Calculations on an isolated Ru⁰–Cd⁰ atom pair (most stable electronic state found within the spin-unrestricted approach) with scalar-relativistic r2SCAN yield a net number of unpaired electrons at 1.5 Å of 0.00, a net number of unpaired electrons at 1.6 Å of 2, a net number of unpaired electrons at 1.8 Å of 2, a net number of unpaired electrons at 2 Å of 2, a net number of unpaired electrons at 2.2 Å of 4 and a net number of unpaired electrons at 2.4 Å of 4.
With HSE06 on r2SCAN geometries, we obtain for a Zn atom (neighbours O at 1.91, 1.97, 1.97 and 2.06 Å; H at 1.80 Å; nearest metal Ga at 2.93 Å; 1.8 Å from the defect) at interstitial H (charge 0; as H on metal; nearest metals Zn at 1.8 Å, Zn at 1.9 Å, In at 2.0 Å, Zn at 2.4 Å and Ga at 3.2 Å) in amorphous In-Ga-Zn oxide (In:Ga:Zn = 2:1:1) (remark: a learned potential made the glass; this form is never the stable one in HSE06) a s-projected atomic spin population (PAW sphere) of -0.007 electrons, a p spin population ρp inside the atom's PAW sphere of -0.007 electrons and a local d spin magnetization in the PAW sphere of 0.056 electrons.
With optB88-vdW//rev-vdW-DF2, we obtain for the reaction Rh(Me-amd)* → Rh(CH3NC(CH3)NCH2)* + H* on Al/Rh-terminated RhAl(110) (Me-amd: N,N'-dimethylacetamidinate) (remark: the same calculation in rev-vdW-DF2 missed its lab check; the barrier may be too low, as DFT didn't follow the whole path) a transition-state energy relative to the adsorbed reactant of 0.72 eV.
With r2SCAN-D4//ωB97X-D3(BJ), we obtain for gaseous Pd(hfac)⁻ (singlet, anion of: (hexafluoroacetylacetonato)palladium) a singlet-to-triplet electronic energy change of 0.23 eV.